Simulation summary

| compound | system | theory | remark | activation energy from the local Arrhenius slope for gaseous product desorption at 250 °C [eV] | log10(k_des/s⁻¹) of the gaseous product at 250 °C |
|---|---|---|---|---|---|
| amorphous SiO₂ with 4.1 OH/nm² after O-H* + Ru(cymene)(chd) → O-Ru(cymene)(chd·H)* | reaction Ru(cymene)(chd·H)* + H2 → Ru(chd·H)(H2)* + cymene (with further changes of bonds), 1.45 nm² slab cell, gas phase at 10 Pa | transition-state theory on rev-vdW-DF2//r2SCAN+rVV10 | not checked against measurements; one patch of a glass that a learned potential made; other bonds change too; the precursor's own reaction is doubtful; the slab has a lower form; with estimated vibrations | 0.70 | 10.9 |
| a-HfO₂ with a surface OH coverage of 6.7 per nm² | reaction FC6H4NH2* → FC6H4NH2 at a full inhibitor layer of FC6H4NH2 (bound by FC6H4NH2 + OH* → C6H5NF* + H2O; 3.3 per nm²), 1.19 nm² periodic slab model | transition-state theory on ωB97M-V//r2SCAN+rVV10 | r2SCAN+rVV10 missed its lab check on layers' densities and losses; one patch of a glass that a learned potential made | 1.28 | 5.7 |